- gaseous SeMeCl, name: chloro(methyl)selenium: binary-encounter-Bethe (BEB) theory on G0W0 levels//ωB97X-D3(BJ) (remark: not checked against measurements) total electron-impact ionization cross section Q_ion(70 eV) 11.1 Å², total electron-impact ionization cross section Q_ion(100 eV) 10.5 Å², total electron-impact ionization cross section Q_ion(200 eV) 7.93 Å², total electron-impact ionization cross section Q_ion(500 eV) 4.47 Å², total electron-impact ionization cross section Q_ion(1000 eV) 2.66 Å²
- gaseous CHCl=CHCl, name: (Z)-1,2-dichloroethylene: binary-encounter-Bethe (BEB) theory on G0W0 levels//ωB97X-D3(BJ) (remark: not checked against measurements) total electron-impact ionization cross section Q_ion(70 eV) 11.4 Å², total electron-impact ionization cross section Q_ion(100 eV) 11.0 Å², total electron-impact ionization cross section Q_ion(200 eV) 8.52 Å², total electron-impact ionization cross section Q_ion(500 eV) 4.91 Å², total electron-impact ionization cross section Q_ion(1000 eV) 2.95 Å²
- gaseous BiH2, name: bismuth dihydride: binary-encounter-Bethe (BEB) theory on G0W0 levels//ωB97X-D3(BJ) (remark: not checked against measurements) total electron-impact ionization cross section Q_ion(70 eV) 6.06 Å², total electron-impact ionization cross section Q_ion(100 eV) 5.41 Å², total electron-impact ionization cross section Q_ion(200 eV) 3.80 Å², total electron-impact ionization cross section Q_ion(500 eV) 2.03 Å², total electron-impact ionization cross section Q_ion(1000 eV) 1.19 Å²
- gaseous RuOF, name: fluorooxoruthenium: binary-encounter-Bethe (BEB) theory on G0W0 levels//ωB97X-D3(BJ) (remark: not checked against measurements; a ground state's spin is unsure) total electron-impact ionization cross section Q_ion(70 eV) 8.13 Å², total electron-impact ionization cross section Q_ion(100 eV) 8.30 Å², total electron-impact ionization cross section Q_ion(200 eV) 7.18 Å², total electron-impact ionization cross section Q_ion(500 eV) 4.55 Å², total electron-impact ionization cross section Q_ion(1000 eV) 2.84 Å²
- gaseous IrBr2, name: iridium dibromide: binary-encounter-Bethe (BEB) theory on G0W0 levels//ωB97X-D3(BJ) (remark: not checked against measurements) total electron-impact ionization cross section Q_ion(70 eV) 14.5 Å², total electron-impact ionization cross section Q_ion(100 eV) 13.7 Å², total electron-impact ionization cross section Q_ion(200 eV) 10.6 Å², total electron-impact ionization cross section Q_ion(500 eV) 6.07 Å², total electron-impact ionization cross section Q_ion(1000 eV) 3.65 Å²